First-principles data

amorphous SiO2 with 4.1 OH per nm², H2O adsorbed on a full inhibitor layer of bis(dimethylamino)dimethylsilane (bound by SiMe2(NMe2)2 + H* → SiC4H12N* + C2H7N; 2.1 per nm²), 1.45 nm² cell, gas at 10 Pa by transition-state theory on rev-vdW-DF2//r2SCAN+rVV10 (remark: r2SCAN+rVV10 missed its lab check on layers' densities and losses; one patch of a glass that a learned potential made; the slab has a lower form) -> lg θeq for molecular adsorption at 250 °C, with no reactions considered -6.9
HF-aided aqueous reaction of water with the SiO₂ model cluster Si(OH)F₂-OSiH₃ that breaks the Si–O bond, 3 further explicit waters, etchant at 1 mol/L, associative path by LC-ωPBE-D3(BJ)/SMD//B3LYP-D4 (remark: this method missed its lab check) -> free energy of adduct intermediate IM3 with respect to the isolated reactants at 25 °C 49.8 kJ mol⁻¹, ΔG(isolated reactants → Si–O cleavage TS4) at 25 °C 55.0 kJ mol⁻¹, ΔGPC relative to isolated reactants (T = 25 °C) 32.4 kJ mol⁻¹